hybrid DFT (HSE06) gives a neutral O monovacancy (next to 1 Cd, 1 Ga and 2 In) in CdInGaO4 (Cm) (28-atom cell, from the pure elements) (remark: doubtful: it includes the strain energy of another functional's geometry) an E_form of 3.09 eV.